Relaxed structures from a DFT study of these cases:
- perovskite CaTiO3 with 1 Ti vacancy and 2 O vacancies in 8 formula units; lowest arrangement found, stress-free
- rock-salt CaO; stress-free

They can include metastable forms, forms that only their symmetry keeps from distorting, and reference structures, such as a clean host or a free molecule. Many lattices were held, and may come from another functional. Learned potentials proposed many of the starting structures, and made any amorphous part.

A crystal, started in the perovskite structure (8 Ca, 22 O and 7 Ti atoms), relaxed in PBEsol with the lattice free:
37
Lattice="7.5936 -0.0134 -0.0115 -0.0135 7.6781 0.0132 -0.0115 0.0132 7.5679" pbc="T T T"
Ca 3.539 3.957 0.151
O 7.484 6.003 1.497
O 7.38 1.641 1.609
Ti 5.489 1.987 1.617
O 1.489 3.904 1.561
O 5.164 0.063 1.655
Ti 1.748 1.974 1.828
Ti 1.828 5.803 1.817
Ti 5.58 5.849 1.817
O 1.914 0.08 2.131
O 3.617 2.234 2.25
O 5.831 3.816 2.16
O 3.691 5.477 2.238
Ca 3.724 7.581 3.555
Ca 0.095 0.026 3.716
Ca 7.496 4.075 3.708
O 5.983 6.125 3.679
O 1.197 2.188 3.837
O 1.507 5.72 3.767
Ca 4.002 3.861 3.962
O 3.735 1.651 5.061
O 5.864 3.989 5.273
O 3.825 6.086 5.32
O 1.581 0.095 5.485
Ti 2.081 1.942 5.488
Ti 5.729 5.843 5.592
Ti 1.879 5.782 5.651
O 2.248 3.884 5.751
O 6.122 7.639 5.908
O 0.105 5.579 6.103
Ca 4.093 0.179 7.041
Ca 0.198 7.66 7.438
O 1.978 1.806 7.486
O 5.191 2.333 7.525
O 5.298 5.5 7.548
Ca 7.138 3.919 7.55
O 2.293 6.124 7.567
